First-principles data

| crystal | space group | theory | result |
|---|---|---|---|
| Zr2Pd3In | P-3m1 | r2SCAN | electron occupation of the 4d subshell per zirconium atom 2.9; occupied Zr 4d band center relative to the Fermi level -2.65 eV; electron occupation of the 4d subshell per palladium atom 9.2; occupied Pd 4d band center relative to the Fermi level -3.66 eV; electron occupation of the 5s subshell per indium atom 1.2; occupied In 5s band center relative to the Fermi level -6.21 eV |
| Pa3UN7 | Cmcm | r2SCAN | electron occupation of the 6d subshell per protactinium atom 1.8; occupied Pa 6d band centre relative to the VBM -3.16 eV; electron occupation of the 5f subshell per protactinium atom 1.6; occupied Pa 5f band centre relative to the VBM -1.55 eV; electron occupation of the 6d subshell per uranium atom 1.9; occupied U 6d band centre relative to the VBM -3.31 eV |
| Au2AgSb | Pmc2_1 | r2SCAN | electron occupation of the 5d subshell per gold atom 9.7; occupied Au 5d band center relative to the Fermi level -4.65 eV; electron occupation of the 4d subshell per silver atom 9.9; occupied Ag 4d band center relative to the Fermi level -4.75 eV; electron occupation of the 5s subshell per antimony atom 1.9; occupied Sb 5s band center relative to the Fermi level -9.47 eV |
| C6H14N8O2 | C2/c | r²SCAN+rVV10 | electron occupation of the 2p subshell per nitrogen atom 3.3; occupied N 2p band centre relative to the VBM -3.63 eV |
| YbCoGe2 | Cmcm | r2SCAN | electron occupation of the 5d subshell per ytterbium atom 2.0; occupied Yb 5d band center relative to the Fermi level -4.03 eV; electron occupation of the 4f subshell per ytterbium atom 13.7; occupied Yb 4f band center relative to the Fermi level -0.35 eV; electron occupation of the 3d subshell per cobalt atom 8.0; occupied Co 3d band center relative to the Fermi level -1.58 eV |
| LaRhGa2 | Cmmm | r2SCAN | electron occupation of the 4s subshell per gallium atom 1.1; occupied Ga 4s band center relative to the Fermi level -6.53 eV; electron occupation of the 4p subshell per gallium atom 2.1; occupied Ga 4p band center relative to the Fermi level -2.59 eV |
| C9H12CuN4O6 | P-1 | r²SCAN+rVV10 | electron occupation of the 3d subshell per copper atom 9.3; occupied Cu 3d band centre relative to the VBM -1.96 eV; electron occupation of the 2p subshell per carbon atom 2.5; occupied C 2p band centre relative to the VBM -5.81 eV; electron occupation of the 2p subshell per oxygen atom 4.8; occupied O 2p band centre relative to the VBM -3.96 eV |
| YMn2C2 | Fddd | r2SCAN | electron occupation of the 4d subshell per yttrium atom 2.1; electron occupation of the 3d subshell per manganese atom 5.7; occupied Mn 3d band center relative to the Fermi level -2.89 eV; electron occupation of the 2p subshell per carbon atom 3.4; occupied C 2p band center relative to the Fermi level -4.36 eV |
| ZrNb2Al2 | P4/mbm | r2SCAN | electron occupation of the 4d subshell per zirconium atom 2.9; occupied Zr 4d band center relative to the Fermi level -1.41 eV; electron occupation of the 4d subshell per niobium atom 4.4; occupied Nb 4d band center relative to the Fermi level -1.51 eV; electron occupation of the 3p subshell per aluminum atom 2.2; occupied Al 3p band center relative to the Fermi level -2.29 eV |
| HfTi4Ta3N8 | R-3m | r2SCAN | electron occupation of the 5d subshell per hafnium atom 2.4; occupied Hf 5d band center relative to the Fermi level -5.20 eV; electron occupation of the 3d subshell per titanium atom 2.5; occupied Ti 3d band center relative to the Fermi level -3.94 eV; electron occupation of the 5d subshell per tantalum atom 3.3; occupied Ta 5d band center relative to the Fermi level -4.76 eV |
| Zr3Zn5 | Amm2 | r2SCAN | electron occupation of the 4d subshell per zirconium atom 3.6; occupied Zr 4d band center relative to the Fermi level -1.67 eV; electron occupation of the 3d subshell per zinc atom 9.9; occupied Zn 3d band center relative to the Fermi level -7.35 eV |
| peretaite (CaSb4O4(SO4)2(OH)2·2H2O) | - | r²SCAN+rVV10 | electron occupation of the 5s subshell per antimony atom 1.6; occupied Sb 5s band centre relative to the VBM -5.74 eV; electron occupation of the 5p subshell per antimony atom 1.5; occupied Sb 5p band centre relative to the VBM -3.44 eV; electron occupation of the 1s subshell per hydrogen atom 0.3; occupied H 1s band centre relative to the VBM -6.82 eV |
| CoB | Cmcm | r2SCAN | electron occupation of the 3d subshell per cobalt atom 7.8; occupied Co 3d band center relative to the Fermi level -2.43 eV; electron occupation of the 2p subshell per boron atom 2.6; occupied B 2p band center relative to the Fermi level -5.79 eV |
| Bi3Sb2 | Cm | r²SCAN+rVV10 | electron occupation of the 6s subshell per bismuth atom 1.9; occupied Bi 6s band center relative to the Fermi level -11.01 eV; electron occupation of the 6p subshell per bismuth atom 3.0; occupied Bi 6p band center relative to the Fermi level -2.98 eV; electron occupation of the 5s subshell per antimony atom 1.8; occupied Sb 5s band center relative to the Fermi level -9.13 eV |
| Ca3Ni7Pt2 | R-3m | r2SCAN | electron occupation of the 3d subshell per nickel atom 8.9; occupied Ni 3d band center relative to the Fermi level -1.69 eV; electron occupation of the 5d subshell per platinum atom 9.2; occupied Pt 5d band center relative to the Fermi level -3.31 eV |
| Hg2Cl5 | C2/c | r²SCAN+rVV10 | electron occupation of the 5d subshell per mercury atom 9.9; occupied Hg 5d band center relative to the Fermi level -5.36 eV; electron occupation of the 3p subshell per chlorine atom 5.4; occupied Cl 3p band center relative to the Fermi level -1.79 eV |
| Al2MoO4(TeO3)2 | Pnma | r2SCAN | electron occupation of the 3p subshell per aluminum atom 0.7; occupied Al 3p band centre relative to the VBM -4.18 eV; electron occupation of the 4d subshell per molybdenum atom 3.4; occupied Mo 4d band centre relative to the VBM -4.01 eV; electron occupation of the 5s subshell per tellurium atom 1.4; occupied Te 5s band centre relative to the VBM -7.96 eV |
| SrB3O4(OH)3 | P21/c | r2SCAN | electron occupation of the 1s subshell per hydrogen atom 0.4; occupied H 1s band centre relative to the VBM -5.96 eV; electron occupation of the 2p subshell per boron atom 1.1; occupied B 2p band centre relative to the VBM -4.92 eV; electron occupation of the 2p subshell per oxygen atom 5.0; occupied O 2p band centre relative to the VBM -2.78 eV |
| BaHgF6 | R-3m | r2SCAN | electron occupation of the 5p subshell per barium atom 6.0; occupied Ba 5p band centre relative to the VBM -8.85 eV; electron occupation of the 5d subshell per mercury atom 9.3; occupied Hg 5d band centre relative to the VBM -5.50 eV; electron occupation of the 2p subshell per fluorine atom 5.6; occupied F 2p band centre relative to the VBM -1.82 eV |
| Sc4GeAs3 | Pm-3m | r2SCAN | electron occupation of the 3d subshell per scandium atom 1.8; occupied Sc 3d band center relative to the Fermi level -1.88 eV; electron occupation of the 4s subshell per germanium atom 1.5; occupied Ge 4s band center relative to the Fermi level -7.89 eV; electron occupation of the 4p subshell per germanium atom 3.2; occupied Ge 4p band center relative to the Fermi level -1.40 eV |
| ordered Hf0.75Zr0.25Pt | Pm | r2SCAN | electron occupation of the 5d subshell per hafnium atom 2.9; occupied Hf 5d band center relative to the Fermi level -2.97 eV; electron occupation of the 4d subshell per zirconium atom 3.0; occupied Zr 4d band center relative to the Fermi level -2.77 eV; electron occupation of the 5d subshell per platinum atom 8.8; occupied Pt 5d band center relative to the Fermi level -4.19 eV |
| V2OF5 | P1 | r²SCAN+U | electron occupation of the 3d subshell per vanadium atom 2.9; occupied V 3d band centre relative to the VBM -3.14 eV; electron occupation of the 2p subshell per oxygen atom 4.6; occupied O 2p band centre relative to the VBM -3.91 eV; electron occupation of the 2p subshell per fluorine atom 5.6; occupied F 2p band centre relative to the VBM -4.96 eV |
| Na2CdZrS4 | P2/m | r2SCAN | electron occupation of the 4d subshell per cadmium atom 10; occupied Cd 4d band centre relative to the VBM -7.72 eV; electron occupation of the 4d subshell per zirconium atom 2.5; electron occupation of the 3p subshell per sulfur atom 5.0; occupied S 3p band centre relative to the VBM -2.26 eV |
| BaNbV2O8 | P-3m1 | r²SCAN+U | electron occupation of the 5p subshell per barium atom 5.9; occupied Ba 5p band center relative to the Fermi level -13.55 eV; electron occupation of the 4d subshell per niobium atom 2.6; occupied Nb 4d band center relative to the Fermi level -6.34 eV; electron occupation of the 3d subshell per vanadium atom 3.0; occupied V 3d band center relative to the Fermi level -5.81 eV |
| La6PdTe5 | C2/m | r²SCAN+rVV10 | electron occupation of the 5d subshell per lanthanum atom 2.2; occupied La 5d band center relative to the Fermi level -2.62 eV; electron occupation of the 4f subshell per lanthanum atom 0.2; occupied La 4f band center relative to the Fermi level -2.33 eV; electron occupation of the 4d subshell per palladium atom 9.2; occupied Pd 4d band center relative to the Fermi level -3.34 eV |
| Y2Pd8As | P4/mmm | r2SCAN | electron occupation of the 4d subshell per yttrium atom 2.0; occupied Y 4d band center relative to the Fermi level -2.97 eV; electron occupation of the 4d subshell per palladium atom 9.3; occupied Pd 4d band center relative to the Fermi level -3.03 eV; electron occupation of the 4s subshell per arsenic atom 1.6; occupied As 4s band center relative to the Fermi level -12.35 eV |
| Ag2PdGeSe4 | I-4 | r²SCAN+rVV10 | electron occupation of the 4d subshell per silver atom 9.8; occupied Ag 4d band center relative to the Fermi level -4.02 eV; electron occupation of the 4d subshell per palladium atom 9.1; occupied Pd 4d band center relative to the Fermi level -2.56 eV; electron occupation of the 4s subshell per germanium atom 1.4; occupied Ge 4s band center relative to the Fermi level -9.84 eV |
| LaTaN3 | C2/m | r2SCAN | electron occupation of the 2p subshell per nitrogen atom 3.8; occupied N 2p band center relative to the Fermi level -4.82 eV |
| BiSc8S4 | I4/m | r2SCAN | electron occupation of the 3p subshell per sulfur atom 4.7; occupied S 3p band center relative to the Fermi level -5.50 eV |
| Pd3Zn3Si | R-3m | r2SCAN | electron occupation of the 4d subshell per palladium atom 9.5; occupied Pd 4d band center relative to the Fermi level -3.87 eV; electron occupation of the 3d subshell per zinc atom 10; occupied Zn 3d band center relative to the Fermi level -7.69 eV; electron occupation of the 3p subshell per silicon atom 3.1; occupied Si 3p band center relative to the Fermi level -4.00 eV |
| Ti4AuSnC2 | P-6m2 | r2SCAN | electron occupation of the 3d subshell per titanium atom 2.8; occupied Ti 3d band center relative to the Fermi level -2.42 eV; electron occupation of the 5d subshell per gold atom 9.6; occupied Au 5d band center relative to the Fermi level -4.68 eV; electron occupation of the 5s subshell per tin atom 1.4; occupied Sn 5s band center relative to the Fermi level -7.77 eV |
| YInSi | Cmcm | r2SCAN | electron occupation of the 4d subshell per yttrium atom 2.2; occupied Y 4d band center relative to the Fermi level -2.41 eV; electron occupation of the 5s subshell per indium atom 1.2; occupied In 5s band center relative to the Fermi level -5.23 eV; electron occupation of the 5p subshell per indium atom 2.0; occupied In 5p band center relative to the Fermi level -3.04 eV |